Simulation summary

Formula	Symmetry	Method	Remark	Total (electronic + ionic) dielectric constant
BeCd3Se2Te2	Cmm2	GGA-PBEsol	doubtful	11